Crystal & Space group & System & experiment & Theory & Remark & Result \\
\hline
layered hexagonal AlN alloyed with Ca and Hf (16.7% and 16.7% of the cation sublattice, respectively), flat layers imposed & - & epitaxially strained to the (0001) plane of the wurtzite phase at +3% biaxial strain, single Al₃₂Ca₈Hf₈N₄₈ SQS & - & PBEsol & not checked against measurements & lattice constant a 3.402 Å; lattice constant c 4.476 Å \\
anatase-type TiO₂ with Ti-site co-doping by 1 Lu and 1 Ta per 16 formula units & - & lowest-energy configuration found, zero stress, space group Pm, axes of the ideal anatase cell with a ≤ b & - & PBEsol & not checked against measurements & lattice constant a 3.792 Å; lattice constant b 3.802 Å; lattice constant c 9.695 Å; volume per formula unit 34.95 Å³; largest deviation of a cell angle from 90° 0.1 degrees \\
AlN with 16.7% cation-site Fe doping in the layered-hexagonal (h-BN-type) phase, layers held planar & - & fully relaxed, single Al₄₀Fe₈N₄₈ SQS & - & r²SCAN & not checked against measurements; an electronic state is unsure & lattice constant a 3.321 Å; lattice constant c 4.164 Å \\
polar Pca2₁ phase of ZrO₂ with 12.5 cat.% Y and compensating vacancies on 3.12% of O sites & - & (001) film, in-plane biaxial strain -2%, a single quasi-random Zr₂₈Y₄O₆₂ configuration & - & PBEsol & not checked against measurements; a more distorted form of the stress-free polar phase is lower & lattice constant a 5.163 Å; lattice constant b 4.988 Å; lattice constant c 5.213 Å \\
layered hexagonal AlN alloyed with Mg and Si (8.33% and 8.33% of the cation sublattice, respectively), flat layers imposed & - & epitaxially strained to the (0001) plane of the wurtzite phase at -2% biaxial strain, single Al₄₀Mg₄Si₄N₄₈ SQS & - & PBEsol & not checked against measurements & lattice constant a 3.056 Å; lattice constant c 4.543 Å \\
layered hexagonal (held flat) GaN with In on 8.33% of the cation sites & - & clamped to the wurtzite phase's (0001) plane at +3% biaxial strain, one quasi-random Ga44In4N48 cell & - & r²SCAN & not checked against measurements & lattice constant a 3.311 Å; lattice constant c 4.854 Å \\
(110) superlattice composed of the perovskites BaTiO₃ and CaTiO₃ & - & 1 and 1 cation planes in turn, stress-free, space group Amm2, pseudocubic axes a ≤ b & - & r2SCAN+rVV10 & not checked against measurements; functionals give different forms of the perovskite cell & lattice constant a 3.832 Å; lattice constant b 4.230 Å; lattice constant c 3.842 Å; volume per formula unit 62.28 Å³; mean bond angle at the anions that join octahedra 162.7 degrees \\
layered hexagonal (held flat) AlN with Zn on 16.7% of the cation sites and Ti on 16.7% of the cation sites & - & clamped to the wurtzite phase's (0001) plane at -2% biaxial strain, one quasi-random Al32Zn8Ti8N48 cell & - & r²SCAN & not checked against measurements & lattice constant a 3.105 Å; lattice constant c 4.671 Å \\
rock-salt Zn₀.₆₇Mg₀.₃₃O doped with 4.17 at.% Ca (cation basis) & - & fully relaxed, single Zn₃₀Mg₁₆Ca₂O₄₈ SQS & - & r²SCAN & not checked against measurements & lattice constant a 4.270 Å \\
layered hexagonal GaN alloyed with Mg and Hf (8.33% and 8.33% of the cation sublattice, respectively), flat layers imposed & - & epitaxially strained to the (0001) plane of the wurtzite phase at -2% biaxial strain, single Ga₄₀Mg₄Hf₄N₄₈ SQS & - & r²SCAN & not checked against measurements & lattice constant a 3.171 Å; lattice constant c 5.264 Å \\
polar Pca2₁ ZrO₂ with cation-site fractions of 3.12% Ge and 3.12% Sn & - & fully relaxed, single Zr₃₀GeSnO₆₄ SQS & - & r²SCAN & not checked against measurements & lattice constant a 5.309 Å; lattice constant b 5.061 Å; lattice constant c 5.092 Å \\
perovskite (SrHfO₃)_8 containing 1 substitutional Ce at Hf positions & - & space group P-1, zero stress, pseudocubic axes with a ≤ b ≤ c & - & PBEsol & not checked against measurements & lattice constant a 4.092 Å; lattice constant b 4.099 Å; lattice constant c 4.101 Å; volume per formula unit 68.77 Å³; mean bond angle at the anions that join octahedra 154.7 degrees; largest deviation of a cell angle from 90° 0.5 degrees \\
AlN & F-43m & - & a = 4.38 Å (zincblende) & PBEsol & - & lattice constant a 4.379 Å \\
tin-doped zinc blende Zn₀.₆₇Mg₀.₃₃O, 4.17% of cation sites, with vacancy compensation on 4.17% of cation sites & - & fully relaxed, single Zn₂₈Mg₁₆Sn₂O₄₈ SQS & - & r2SCAN+rVV10 & not checked against measurements & lattice constant a 4.568 Å \\
rock salt ZnO with Na on 8.33% of the cation sites and Al on 8.33% of the cation sites & - & stress-free, one quasi-random Zn40Na4Al4O48 cell & - & r2SCAN+rVV10 & not checked against measurements & lattice constant a 4.250 Å \\
wurtzite GaN co-doped with Ca (4.17% of cation sites) and Sn (4.17% of cation sites) & - & fully relaxed, single Ga₄₄Ca₂Sn₂N₄₈ SQS & - & r²SCAN & not checked against measurements & lattice constant a 3.221 Å; lattice constant c 5.229 Å \\